DFT results

formula  space group  theory  result
Ba3Cu2O4Cl2  Pmma  r²SCAN+U  mean Ba Bader volume 23.9 Å^3; mean Cu Bader volume 10.3 Å^3; mean O Bader volume 13.3 Å^3; mean Cl Bader volume 31.7 Å^3
Tl2MnCl2F2  I4/mmm  r²SCAN+U+rVV10  mean Tl Bader volume 26.9 Å^3; mean Mn Bader volume 10.5 Å^3; mean Cl Bader volume 28.6 Å^3; mean F Bader volume 13.7 Å^3
Bi6 O20 P4 Sr1  P-1, triclinic  r2SCAN meta-GGA  mean Sr Bader volume 16.0 Å^3; mean Bi Bader volume 18.1 Å^3; mean P Bader volume 2.8 Å^3; mean O Bader volume 14.5 Å^3
B2 Br3 C3 Ce6  P2/m, monoclinic  r2SCAN meta-GGA  mean Ce Bader volume 22.2 Å^3; mean B Bader volume 12.0 Å^3; mean C Bader volume 16.9 Å^3; mean Br Bader volume 33.2 Å^3
In2 Rh1 Y1  Cmcm, orthorhombic  r2SCAN meta-GGA  mean Y Bader volume 16.7 Å^3; mean Rh Bader volume 23.6 Å^3; mean In Bader volume 23.2 Å^3
In1 Sn3 Zr5  P63/mcm, hexagonal  r2SCAN meta-GGA  mean Zr Bader volume 17.4 Å^3; mean In Bader volume 23.9 Å^3; mean Sn Bader volume 29.7 Å^3
Ga4 Zr5  P63/mcm, hexagonal  r2SCAN meta-GGA  mean Zr Bader volume 16.8 Å^3; mean Ga Bader volume 22.7 Å^3
BaAu4Al4  P42/nmc  r2SCAN meta-GGA  mean Ba Bader volume 25.5 Å^3; mean Au Bader volume 30.4 Å^3; mean Al Bader volume 9.2 Å^3
Ca3 In1  P63/mmc, hexagonal  r2SCAN meta-GGA  mean Ca Bader volume 20.0 Å^3; mean In Bader volume 76.3 Å^3
Cu1 Ru1 Y1  Imma, orthorhombic  r2SCAN meta-GGA  mean Y Bader volume 14.9 Å^3; mean Ru Bader volume 20.7 Å^3; mean Cu Bader volume 15.3 Å^3
Cl9 Li2 Pb1 Rb3  P-3m1, trigonal  r²SCAN+rVV10  mean Rb Bader volume 28.6 Å^3; mean Li Bader volume 3.6 Å^3; mean Pb Bader volume 16.1 Å^3; mean Cl Bader volume 32.2 Å^3
C2 In1 P1 V4  P-6m2, hexagonal  r2SCAN meta-GGA  mean V Bader volume 9.1 Å^3; mean In Bader volume 21.9 Å^3; mean C Bader volume 11.2 Å^3; mean P Bader volume 16.2 Å^3
Ag1 Au4 Zn5  P4/mmm, tetragonal  r2SCAN meta-GGA  mean Ag Bader volume 17.7 Å^3; mean Au Bader volume 20.0 Å^3; mean Zn Bader volume 11.6 Å^3
CeP2 (cerium diphosphide)  Cc, monoclinic  r2SCAN meta-GGA  mean Ce Bader volume 20.2 Å^3; mean P Bader volume 23.2 Å^3
Al1 Ca8 Cu2  C2/m, monoclinic  r2SCAN meta-GGA  mean Ca Bader volume 20.2 Å^3; mean Cu Bader volume 57.5 Å^3; mean Al Bader volume 70.0 Å^3
Ca1 Hf15 O31  P1, triclinic  r2SCAN meta-GGA  mean Ca Bader volume 11.9 Å^3; mean Hf Bader volume 9.9 Å^3; mean O Bader volume 12.2 Å^3
Cu15Zn  P4/mmm  r2SCAN meta-GGA  mean Cu Bader volume 11.6 Å^3; mean Zn Bader volume 11.6 Å^3
Cu2CmO4  I41/a, tetragonal  r²SCAN+U  mean Cu Bader volume 9.5 Å^3; mean Bader volume per curium atom 15.9 Å^3; mean O Bader volume 11.3 Å^3
Au8 Sr3  Immm, orthorhombic  r2SCAN meta-GGA  mean Sr Bader volume 18.8 Å^3; mean Au Bader volume 26.3 Å^3
ordered Ba0.5Sr1.5Si  Pmc21, orthorhombic  r2SCAN meta-GGA  mean Ba Bader volume 32.4 Å^3; mean Sr Bader volume 23.3 Å^3; mean Si Bader volume 53.2 Å^3
Bi1 Rh1 Y4  P21/m, monoclinic  r2SCAN meta-GGA  mean Y Bader volume 21.3 Å^3; mean Rh Bader volume 37.9 Å^3; mean Bi Bader volume 46.3 Å^3
Ba1 O12 Ti6  P-1, triclinic  r²SCAN+U  mean Ba Bader volume 26.3 Å^3; mean Ti Bader volume 7.2 Å^3; mean O Bader volume 13.4 Å^3
Ta5 V1 W4  P4/mmm, tetragonal  r2SCAN meta-GGA  mean Ta Bader volume 15.5 Å^3; mean V Bader volume 13.0 Å^3; mean W Bader volume 19.0 Å^3
C12H11Cl2N3Zn  P-1  r²SCAN+rVV10  mean Zn Bader volume 12.2 Å^3; mean C Bader volume 10.0 Å^3; mean N Bader volume 14.4 Å^3; mean H Bader volume 5.9 Å^3; mean Cl Bader volume 33.6 Å^3
Mn3Ni4Ga  I4/mmm  r2SCAN meta-GGA  mean Mn Bader volume 10.9 Å^3; mean Ni Bader volume 13.1 Å^3; mean Ga Bader volume 12.5 Å^3
Ba6 N2 Sn1  C2/c, monoclinic  r²SCAN+rVV10  mean Ba Bader volume 37.0 Å^3; mean Sn Bader volume 71.3 Å^3; mean N Bader volume 19.2 Å^3
MgTi2Ir3  P4/mmm  r2SCAN meta-GGA  mean Mg Bader volume 5.1 Å^3; mean Ti Bader volume 8.6 Å^3; mean Ir Bader volume 22.6 Å^3
Fr3InBi2  Ibam  r²SCAN+rVV10  mean Fr Bader volume 49.4 Å^3; mean In Bader volume 27.9 Å^3; mean Bi Bader volume 59.0 Å^3
Ag6 Cu1 Zn5  Immm, orthorhombic  r2SCAN meta-GGA  mean Cu Bader volume 13.1 Å^3; mean Ag Bader volume 17.5 Å^3; mean Zn Bader volume 13.3 Å^3
Si3 Sr5  I4/mcm, tetragonal  r2SCAN meta-GGA  mean Sr Bader volume 23.4 Å^3; mean Si Bader volume 47.0 Å^3
Ge1 I8 Sr3  C222, orthorhombic  r²SCAN+rVV10  mean Sr Bader volume 20.3 Å^3; mean Ge Bader volume 19.8 Å^3; mean I Bader volume 55.2 Å^3
RaZnCm2S5  I4/mcm, tetragonal  r2SCAN meta-GGA  mean Ra Bader volume 28.8 Å^3; mean Zn Bader volume 12.5 Å^3; mean Bader volume per curium atom 19.0 Å^3; mean S Bader volume 26.4 Å^3